CH3C(C)C(C)CH3 on the (0001) surface of ruthenium by rev-vdW-DF2 → smallest bond length between C of the adsorbate and Ru of the surface 2.02 angstrom, longest C–C bond in the adsorbed species 1.50 angstrom